At the DD-RSH-CAM with spin-orbit coupling level, ordered Ge0.5Si0.5As in R3m, No. 160 shows a calculated band gap of 0.65 eV.
According to HSE, YAlTeO6 in P-31c has a calculated band gap of 5.64 eV.
At the HSE level, Ba2HfSi2O8 in P-3, No. 147 shows a calculated band gap of 5.78 eV.
At the r²SCAN level, Na3Li2BaNbNiAs4 in P1, No. 1 shows a calculated band gap of 0.49 eV.